Simulation summary

ordered Ge₀.₃₁₂₅Si₀.₆₈₇₅ in Cm was studied in DFT-r2SCAN, where its enthalpy of formation equals 0.01 eV atom⁻¹.
BaCr₂AsO₁₀ in P1̄ was studied in DFT-r2SCAN, where its enthalpy of formation equals -1.83 eV atom⁻¹.
Sr₃Ca₅Mn₈O₂₄ in P4/mmm was studied in r²SCAN+U, where its enthalpy of formation equals -2.51 eV atom⁻¹.
Within DFT-r2SCAN, HfZr₂Al in P4/mmm is found to have an enthalpy of formation of -0.21 eV atom⁻¹.
Within r²SCAN+rVV10, RbPu2Br5 in I4/mcm is found to have an enthalpy of formation of -1.91 eV atom⁻¹.
SrCrF₆ in C2/m was studied in r²SCAN+U, where its enthalpy of formation equals -3.31 eV atom⁻¹.
Within DFT-r2SCAN, BaAg₅ in P6/mmm is found to have an enthalpy of formation of -0.16 eV atom⁻¹.
Rb₃CdZn₂F₉ in P3̄m1 was studied in DFT-r2SCAN, where its enthalpy of formation equals -2.79 eV atom⁻¹.
Within DFT-r2SCAN, Sc₂Sn in Pnma is found to have an enthalpy of formation of -0.63 eV atom⁻¹.
Er₂CoGa₈ in P4/mmm was studied in DFT-r2SCAN, where its enthalpy of formation equals -0.49 eV atom⁻¹.
Within r²SCAN+U, Cs₃Rb₃NiF₈ in R3̄m is found to have an enthalpy of formation of -2.75 eV atom⁻¹.
Na₄PbSi₂S₆ in C2 was studied in DFT-r2SCAN, where its enthalpy of formation equals -1.14 eV atom⁻¹.